[rev-vdW-DF2] hydroxylated (-111) face of monoclinic-phase HfO2 with singly coordinated OH at 2.3 nm⁻² and bridging OH at 2.3 nm⁻², band of the Hf-O stretch of OH bonded to Hf (one mode per cell) at the reacting site before the step O-H* + MoOCl4 → O-MoOCl3* + HCl, simulation cell of 1.3 nm² (remark: not checked against measurements; other bonds also changed, which the equation doesn't show; less sure, as it couples to atoms that were held): out-of-plane IR intensity per cell = 25 km/mol
[HISS] interstitial H near the interface of amorphous SiO2 on β-Ga2O3(010), 3.4 Å into the amorphous SiO2 from interface 1, bonded to 1 O at charge +1, bonded to 1 Si at charge -1 (remark: one site in one model; a metastable level in HSE06; its depth differs with its charge; the same calculation in HSE06 missed its lab check): (0/-1) charge transition level above the VBM of β-Ga2O3 = 3.46 eV